Calculated properties

Task: estimate the r2SCAN result for AgLuTe<sub>2</sub> (P3m1).
Answer: electronic permittivity 8.74

Q: What does HSE06 give for LaFrO<sub>2</sub> (P4/nmm)?
A: The electronic permittivity is 3.36, the lowest optical vibration is 39 cm⁻¹ and the top vibration frequency is 608 cm⁻¹.

Q: What does r2SCAN give for Zr<sub>2</sub>MoO<sub>12</sub>P<sub>2</sub> (Pbcn)?
A: The electronic permittivity is 3.11, the lowest optical vibration is 37 cm⁻¹, the highest vibration at Γ, with the longitudinal shift is 1217 cm⁻¹, the largest principal refractive index is 1.78 and the largest principal Born charge of Zr is 6.38 e.

Task: estimate the r2SCAN result for Be<sub>2</sub>CsCl<sub>5</sub> (P31m).
Answer: electronic permittivity 2.73